{"formula": "near-interface indium vacancy at the Al2O3/In0.5Ga0.5As(001) interface with cation termination", "case": "0.3 Å into the In0.5Ga0.5As from interface 2, the lower cation-terminated (001) face of In0.5Ga0.5As against Al2O3, at a site bonded to 2 As + 3 O", "xc": "TASK", "remark": "one site in one model; the defect moves or rebonds away from this site; includes a wider rearrangement of the stack; not converged with the cell's size; the same calculation in HSE06 missed its lab check", "Et − Ev (+1/-1), In0.5Ga0.5As [eV]": 0.21}